Calculated properties

RPBE run on one Ir adatom on strained Al(111) (ε_xx = ε_yy = +3%) (remark: the same calculation in r2SCAN+rVV10 missed its lab check on metal adatoms; the adatom is metastable, as it's lower once it enters or rearranges the surface; it's partly embedded in the top layer) finished: E_b of the adatom relative to the free atom (negative = bound) = -6.832 eV
PBEsol run on S_1 on W(100) (remark: not checked against measurements) finished: E_b of the adatom relative to the free atom (negative = bound) = -7.054 eV
RPBE run on Ag_1 on Rh(111) (remark: the same calculation in r2SCAN+rVV10 missed its lab check on metal adatoms) finished: E_b of the adatom relative to the free atom (negative = bound) = -1.967 eV
rev-vdW-DF2 run on lone Mo adatom on biaxially stretched single-layer WSe2 (1.5% tensile strain) (remark: the same calculation in r2SCAN+rVV10 missed its lab check on metal adatoms; a closer site of lower spin may have been missed) finished: E_b of the adatom relative to the free atom (negative = bound) = -0.885 eV